## Zn substituting for Cu at the (101)[010] symmetric tilt grain boundary in θ-CuAl2, one solute atom per 0.92 nm²
r2SCAN results
remark: not checked against measurements; a lower structure of the clean boundary exists
solute segregation energy to the energetically preferred site from a substitutional site in bulk CuAl₂ (negative if bound): -0.02 eV